Ba4ZrTi3O12 (I4mm)
functional: hybrid DFT (HSE06)
calculated band gap with SOC: 3.58 eV
ρ: 6.12 g/cm3
energy relative to the most stable decomposition products: 7 meV atom⁻¹

Ca11Pb(O2)6F12 (P1)
functional: hybrid DFT (HSE06)
calculated band gap with SOC: 4.87 eV